First-principles data

At the DFT (PBEsol) level, the (010) facet of In$_{2}$AlP$_{3}$ in Imm2 (18.2 Å slab) shows a calculated band gap of 1.17 eV.
According to revPBE, zinc blende InBi has a calculated band gap of 0.00 eV.